DFT results

r2SCAN+D3(BJ)-ATM run on Zn4BeS5 (#119), copper substituting for zinc (site 2 of 2), 1 in 20 finished: calculated widest DOS gap near the Fermi level EF = 2.707 eV, calculated E_LUMO − E_HOMO = 0.070 eV
r2SCAN run on ZnLa2BaS5 (#140), hafnium substituting for lanthanum, 1 in 8 finished: total magnetic moment per cell = 1 μB, maximum local spin moment = 0.338 μB
PBEsol run on AgZr2Sc6 (#189) (remark: without LO-TO splitting) finished: maximum zone-center phonon frequency (no LO-TO splitting) = 216 cm⁻¹
HISS run on BiNaK2 (#194), (10-10) slab, 9.8 Å film finished: calculated electronic band gap = 0.30 eV
r2SCAN run on AlPdV6 (#200), neutral vanadium vacancy, 32-atom cell finished: average DOS within approximately ±0.4 eV of the Fermi level = 1.188 states/eV per atom
HSE12 run on Ni4Pd3Co2 (#12) finished: net spin moment = 0.95 μB per atom
HSE06 run on TaW2SnS8 (Imm2), neutral Li interstitial, 24-atom cell (remark: doubtful: the cells may differ in a second way, such as a distortion that only some of them made, so their differences needn't come from the stated change) finished: average DOS within approximately ±0.4 eV of the Fermi level = 0.177 states/eV per atom
optPBE-vdW run on Fe6ZrGe6 (#191), neutral iron vacancy, 39-atom cell, from the pure elements (remark: not the ground state; doubtful: it includes the strain energy of another functional's geometry) finished: formation energy = 0.21 eV